DFT results

- a-InGaZnO4 at a low density of 5.24 g/cm³, O atom (neighbours Zn at 1.93 Å (which has 4 O), In at 2.01 Å (3 O), In at 2.12 Å (5 O); 2.68 Å from the defect) at an O vacancy (charge +1; the missing O was bonded to 3 In and 1 Zn; nearest metals In at 1.6 Å, In at 2.0 Å, In at 2.8 Å, Zn at 2.8 Å and Zn at 3.3 Å): HSE06 on r2SCAN geometries (remark: not checked against measurements; a learned potential made the glass; this form is never the stable one in HSE06) isotropic ¹⁷O hyperfine coupling -39.7 MHz, principal ¹⁷O hyperfine value (smallest in size) -21.9 MHz, principal ¹⁷O hyperfine value (middle in size) -22.6 MHz, principal ¹⁷O hyperfine value (largest in size) -74.7 MHz